Simulation summary

[hybrid DFT (HSE06)] As vacancy near the pseudomorphic Al0.25Ga0.75As/GaAs(001) interface, 2.1 Å from interface 1 on the Al0.25Ga0.75As side, at a site with 1 Al and 3 Ga nearest neighbours (remark: one site in one model; one charge is only metastable; this method missed its lab check): Fermi level position above the Al0.25Ga0.75As VBM where the stable charge state changes between +2 and +1 = -0.16 eV, conduction band minimum of Al0.25Ga0.75As minus the (+2/+1) charge transition level = 1.73 eV